Computed values

| crystal | space group | case | theory | average DOS within approximately ±0.4 eV of the Fermi level [states/eV per atom] |
|---|---|---|---|---|
| intermetallic Y<sub>6</sub>Co<sub>2</sub>Zn | #71 | Ta atom occupying an Y lattice site (TaY) (13-fold site), 1 in every 24 substituted | PBEsol | 0.973 |